Simulation summary

1. alpha-quartz SiO2 in P3221, #154, Ge replacing Si paired with Li at an interstitial site, charge 0, spin 1/2, about C1 symmetry, nucleus: O with 1 Si at 1.61 Å, 1 Li at 1.87 Å and 1 Ge at 1.88 Å, 1.88 Å from the atom with the most spin: HSE06 (remark: this charge is never the stable one) PAW-sphere p spin population of the atom 0.007 electrons